Computed values

According to r2SCAN, the (11-20) surface of Co5Pd3 (P3m1) (6.5 Å film) has a work function Φ of 4.46 eV.